Simulation summary

formula; symmetry; system; method; result; lab value
CuPt4; I4/m; -1.6% biaxial strain in the (001) plane; r²SCAN; "length of lattice vector a 6.034 Å; lattice constant c 3.984 Å; mass density 19.32 g/cm^3; mean nearest-neighbour distance 2.663 Å; distance from copper to the closest atom in its first coordination shell 2.663 Å; longest center-to-vertex distance in the Cu coordination polyhedron 2.766 Å"; -
Cu₂CdGeSe₂Te₂; Fmm2, orthorhombic; -; r²SCAN; "length of lattice vector a 8.446 Å; unit-cell edge length b 8.490 Å; lattice constant c 11.52 Å; mass density 5.833 g/cm^3; mean nearest-neighbour distance 2.499 Å"; -
Ba₂LaTaO₆; C2/m, monoclinic; 2.5 GPa; HSE; "length of lattice vector a 10.44 Å; unit-cell edge length b 6.045 Å; lattice constant c 6.121 Å; mass density 7.257 g/cm^3; mean nearest-neighbour distance 2.164 Å; distance from lanthanum to the closest atom in its first coordination shell 2.367 Å"; -
ordered Mg₀.₇₅Cd₀.₂₅O; Cmmm, orthorhombic; -; r²SCAN; "length of lattice vector a 6.186 Å; unit-cell edge length b 8.718 Å; lattice constant c 3.068 Å; mass density 5.004 g/cm^3; mean nearest-neighbour distance 2.131 Å; distance from cadmium to the closest atom in its first coordination shell 2.270 Å"; -
BaCu₄P₂; R3̄m, rhombohedral; -; r²SCAN; "length of lattice vector a 4.059 Å; lattice constant c 24.44 Å; mass density 6.478 g/cm^3; mean nearest-neighbour distance 2.475 Å"; -
delafossite PdCoO₂; R3̄m, rhombohedral; (0001) plane strained biaxially by +1.2%; r²SCAN; "length of lattice vector a 2.859 Å; lattice constant c 17.66 Å; mass density 7.863 g/cm^3; mean nearest-neighbour distance 1.926 Å; distance from oxygen to the closest atom in its first coordination shell 1.902 Å; longest center-to-vertex distance in the O coordination polyhedron 1.997 Å"; unstrained PdCoO2 (delafossite, R-3m): a = 2.83, c = 17.743 Å
Sr₂AgZn; P4/mmm, tetragonal; -; r²SCAN; "length of lattice vector a 3.900 Å; lattice constant c 7.778 Å; mass density 4.892 g/cm^3; mean nearest-neighbour distance 3.368 Å"; -
Zr₂WN₃; C2/m, monoclinic; -; r²SCAN; "length of lattice vector a 5.501 Å; unit-cell edge length b 9.584 Å; lattice constant c 3.154 Å; mass density 9.957 g/cm^3; mean nearest-neighbour distance 2.222 Å; average bond length from W to its 6 closest atoms 2.247 Å"; -